- BaPbMo2O8 in I-4: HSE06 (remark: doubtful: it includes the strain energy of another functional's geometry) energy of mixing from PbMoO4 and BaMoO4 in the I41/a structure 5.380 meV/atom